Calculated properties

compound & symmetry & functional & result \\
\hline
Sr3IrZn3 & C2/m & r²SCAN+rVV10 & V/N 27 Å3/atom \\
Ag2HgGeSe4 & I-42m & HSE06 & calculated minimum direct band gap 0.51 eV; calculated band gap with SOC 0.42 eV \\